DFT results

- Co<sub>2</sub>NiIn<sub>3</sub> (#123): PET-OMat-S (machine-learned potential) (remark: without LO-TO splitting) maximum zone-center phonon frequency (no LO-TO splitting) 186 cm^-1
- YGaB<sub>2</sub>O<sub>6</sub> (#148): DFT (r2SCAN) Debye temperature from elastic constants 646.1 K
- Al<sub>2</sub>Ga<sub>2</sub>SSe<sub>5</sub> (#164): r²SCAN+D3(BJ) atomic volume 21 Å3/atom
- LaSb (P63/mmc): hybrid DFT (HSE06) calculated band gap 0.0 eV; vs experiment: LaSb (NaCl type, Fm-3m): band gap = 0 eV (a metal, no gap)
- PdCu<sub>4</sub> (#84), under biaxial strain of -2.4% in the (001) plane: DFT (r2SCAN) ε<sub>zz</sub> (z normal to the (001) plane) 3.622 %
- Ca<sub>2</sub>Ag<sub>2</sub>GaSn<sub>3</sub> (#8), at 0.5 GPa: hybrid DFT (HSE06) atomic volume 24 Å3/atom
- CsLaSTe (#160), ε<sub>biax</sub> = -3.6% in the (0001) plane, all other strains zero: DFT-PBEsol energy difference ΔE with respect to the unstrained lattice 25.74 meV per atom, average in-plane stress (tensile positive) -3.235 GPa
- Ir2PtNi (Pmm2): DFT-PBEsol (remark: without LO-TO splitting) maximum zone-center phonon frequency (no LO-TO splitting) 226 cm^-1
- Y3AlO6 (R-3), at 9 GPa: DFT (r2SCAN) mass per unit volume 5.217 g/cc, nearest-neighbor distance averaged over all atoms 1.999 Å, shortest Al–X distance (X any atom) 1.907 Å
- C12H10Cl2ZnN2O4 (P-1): SevenNet-l3i5+D3(BJ) (machine-learned potential) (remark: without LO-TO splitting) maximum zone-center phonon frequency (no LO-TO splitting) 3200 cm^-1
- KAs4N3O6 (P6/mmm): DFT (LDA) calculated band gap 2.9 eV
- In<sub>3</sub>Al<sub>4</sub>P<sub>4</sub>As<sub>3</sub> (#160), at 1.5 GPa: DFT (r2SCAN) atomic volume 23 Å3/atom